crystal, symmetry, theory, result
KLi2Br3, "Immm, No. 71", r2SCAN+rVV10, nearest neighbours (Li–Br) 2.55 Å; nearest neighbours (K–Br) 3.37 Å
YBO3, "P-1, No. 2", DFT (r2SCAN), nearest neighbours (B–O) 1.35 Å; nearest neighbours (Y–O) 2.21 Å
La3Rh6Ge5, "Pmmn, No. 59", DFT (r2SCAN), nearest neighbours (Rh–Ge) 2.42 Å; nearest neighbours (La–Ge) 3.02 Å; nearest neighbours (La–Rh) 3.08 Å
Sr2LaPtO6, "Fm-3m, No. 225", DFT (r2SCAN), nearest neighbours (Pt–O) 1.95 Å; nearest neighbours (La–O) 2.29 Å; nearest neighbours (Sr–O) 3.01 Å
Ca2Zn3Ga4Al, "P-4m2, No. 115", DFT (r2SCAN), nearest neighbours (Zn–Ga) 2.45 Å; nearest neighbours (Ga–Al) 2.59 Å; nearest neighbours (Ca–Zn) 3.15 Å
Ba2Co5P4, C2/m, DFT (r2SCAN), nearest neighbours (Co–P) 2.16 Å; nearest neighbours (Ba–P) 3.23 Å
PbLaAgTe3, "P2_1/m, No. 11", r2SCAN+rVV10, nearest neighbours (Ag–Ag) 2.87 Å; nearest neighbours (Ag–Te) 2.88 Å; nearest neighbours (Pb–Te) 3.13 Å; nearest neighbours (La–Te) 3.27 Å
ScZrNi2Al4, "Amm2, No. 38", DFT (r2SCAN), nearest neighbours (Ni–Al) 2.40 Å; nearest neighbours (Sc–Ni) 2.62 Å; nearest neighbours (Zr–Ni) 2.62 Å
KNaNbOF5, "P4/nmm, No. 129", DFT (r2SCAN), nearest neighbours (Nb–O) 1.72 Å; nearest neighbours (Nb–F) 1.96 Å; nearest neighbours (Na–O) 2.28 Å; nearest neighbours (K–F) 2.84 Å
CaLaAg2, "P4/mmm, No. 123", DFT (r2SCAN), nearest neighbours (Ca–Ag) 3.23 Å; nearest neighbours (La–Ag) 3.27 Å
KMnPuS3, "Cmcm, No. 63", r2SCAN+rVV10, nearest neighbours (Mn–S) 2.34 Å; nearest neighbours (Pu–S) 2.79 Å; nearest neighbours (K–S) 3.23 Å
ScTa3Mn8, "Cm, No. 8", DFT (r2SCAN), nearest neighbours (Mn–Mn) 2.38 Å; nearest neighbours (Ta–Mn) 2.80 Å; nearest neighbours (Sc–Mn) 2.84 Å
TlAtO3, "R3m, No. 160", DFT (r2SCAN), nearest neighbours (At–O) 1.96 Å; nearest neighbours (Tl–O) 2.99 Å
Y2Rh3Au, "R-3m, No. 166", DFT (r2SCAN), nearest neighbours (Rh–Au) 2.68 Å; nearest neighbours (Y–Rh) 3.14 Å
Sr3YbIrO6, R-3c, DFT (r2SCAN), nearest neighbours (Ir–O) 2.08 Å; nearest neighbours (Yb–O) 2.26 Å; nearest neighbours (Sr–O) 2.51 Å
Ni3RuPt, "P-1, No. 2", DFT (r2SCAN), nearest neighbours (Ru–Ru) 2.50 Å; nearest neighbours (Ni–Ni) 2.51 Å; nearest neighbours (Ni–Pt) 2.54 Å